{"formula": "Ca₂GeI₆", "sg": "R-3m, #166", "xc": "r²SCAN+rVV10", "remark": "doubtful: it includes the strain energy of another functional's geometry", "formation energy [eV/atom]": -1.59}
{"formula": "Ag₂HgBr₂I₂", "sg": "P1, #1", "case": "+1.5% biaxial strain in the (010) plane, other dimensions held", "xc": "GGA-PBEsol", "remark": "without LO-TO splitting", "highest zone-center phonon [cm-1]": 143}
{"formula": "MoTaAlC", "sg": "P-6m2, #187", "xc": "GGA-PBEsol", "lowest optical phonon at the zone centre (negative if imaginary) [cm⁻¹]": 69.02, "resistivity from phonons at 300 K (in the basal plane) [μΩ cm]": 15.63, "resistivity from phonons at 300 K (along c) [μΩ cm]": 65.62, "electron-phonon coupling constant λ": 0.337, "electrons' mean free path at 300 K [nm]": 7.869}
{"formula": "Mg₃ZnHg₂O₆", "sg": "Pm, #6", "xc": "GGA-PBEsol", "formation energy [eV/atom]": -1.73}
{"formula": "scandium sesquiselenide", "sg": "R-3c, #167", "xc": "LDA", "hole mass (harmonic mean over directions) [m_e]": 0.253, "shear modulus (Hill average) [GPa]": 31.47, "Young's modulus (Hill average) [GPa]": 83.08, "elastic constant C11 [GPa]": 109.5, "elastic constant C12 [GPa]": 56.34}
{"formula": "platinum(II) sulfate", "sg": "I-4, #82", "xc": "PET-MAD-S 1.6 (machine-learned potential)", "remark": "without LO-TO splitting", "highest zone-center phonon [cm-1]": 1018}
{"formula": "Cd3SbCl3", "sg": "Pm", "xc": "evGW@r²SCAN", "theoretical band gap [eV]": 1.57}
{"formula": "Sr₂Sn₃O₈", "sg": "C2/m, #12", "xc": "GGA-PBEsol", "elastic Debye temperature [K]": 378.7}
{"formula": "SrZnAgSn₂", "sg": "I-4m2, #119", "case": "on the lattice of SrMgAgSn2", "xc": "r²SCAN", "mean distance to the nearest neighbour [Å]": 2.976, "mean distance from the Zn site to its 4 nearest neighbours [Å]": 2.820}
{"formula": "Mo₃S₂SeTe₃", "sg": "Cm, #8", "case": "at 4 GPa", "xc": "rVV10", "volume [Å³/atom]": 21.3}
{"formula": "CaNi₃Zn₂", "sg": "P6/mmm, #191", "case": "on the lattice of CaNi3Al2", "xc": "r²SCAN", "mean distance to the nearest neighbour [Å]": 2.512, "mean distance from the Zn site to its 6 nearest neighbours [Å]": 2.408}
{"formula": "Si5Ge3Sn2", "sg": "R3m", "case": "at 4 GPa", "xc": "rVV10", "theoretical band gap [eV]": 0.00}
{"formula": "ordered InP₀.₇₅Sb₀.₂₅", "sg": "Pmm2, #25", "xc": "r²SCAN", "volume [Å³/atom]": 27.9}
{"formula": "Zr3N2", "sg": "R-3c", "xc": "GAM", "volume [Å³/atom]": 14.7}
{"formula": "CaH₄S₂Br₂", "sg": "C2/m, #12", "xc": "GGA-PBEsol", "hole mass (harmonic mean over directions) [m_e]": 1.258}
{"formula": "Mg2Hg2SSe3", "sg": "P3m1", "xc": "GGA-PBEsol", "shear modulus (Hill average) [GPa]": 14.17, "Young's modulus (Hill average) [GPa]": 38.91, "elastic constant C11 [GPa]": 72.55, "elastic constant C12 [GPa]": 44.99, "elastic constant C13 [GPa]": 36.82}